Computed values

1. pristine Al(111), ordered monolayer of the phosphonic acid C12H27O3P (R-PO(OH)2 → RPO3* + H2, R = dodecyl), 4.84 molecules/nm², 1 per cell: rev-vdW-DF2 (remark: this kind of calculation missed its lab check; such tilts were far too large; the molecules pull a cation off the surface, and may etch it) tilt angle of the tails relative to the surface normal 35 °
2. pristine Ni(111), ordered monolayer of the phosphonic acid C10H6F17O3P (R-PO(OH)2 → RPO3H* + ½ H2, R = 1H,1H,2H,2H-perfluorodecyl), 3.21 molecules/nm², 1 per cell: rev-vdW-DF2 (remark: this kind of calculation missed its lab check; such tilts were far too large) tilt angle of the tails relative to the surface normal 42 °
3. hydroxylated α-Al2O3(1-102), with 4.1 terminal OH and 4.1 bridging OH per nm², ordered monolayer of the silanetriol C18H40O3Si (O-H* + R-Si(OH)3 → O-Si(OH)2R* + H2O, R = octadecyl), 4.11 molecules per nm², 1 per cell: rev-vdW-DF2 (remark: this kind of calculation missed its lab check; such tilts were far too large; the silanes aren't cross-linked) tilt angle of the tails relative to the surface normal 47 °
4. pristine Ta(110), ordered monolayer of the carboxylic acid C12H22O2 (R-COOH → RCOO* + ½ H2, R = undec-10-enyl), 4.35 molecules/nm², 1 per cell: rev-vdW-DF2 (remark: this kind of calculation missed its lab check; such tilts were far too large; a carboxylate has bent over, and binds through its carbon too) tilt angle of the tails relative to the surface normal 38 °